Calculated properties

compound, space group, method, result, experimental value
CsTlCl3 (cesium thallium trichloride), "Fm-3m, cubic", DD-RSH-CAM with spin-orbit coupling, calculated DD-RSH-CAM E_g(min. direct) − E_g(fundamental) 0.70 eV, -
LiGdF4 (lithium gadolinium fluoride), "I4_1/a, tetragonal", r²SCAN+rVV10, D_calc 5.44 g/cm3; energy relative to competing phases 16 meV per atom; atomization energy per atom 5.61 eV/atom, -
K2S2O8 (potassium persulfate), "P-1, triclinic", DFT-r2SCAN, D_calc 2.47 g/cm3; energy relative to competing phases 77 meV per atom; atomization energy per atom 4.11 eV/atom, density = 2480 kg/m³ (298 K)
Rb2MgSiS4, "I-4, tetragonal", r²SCAN+rVV10, formation energy from the elements -1.36 eV/atom, -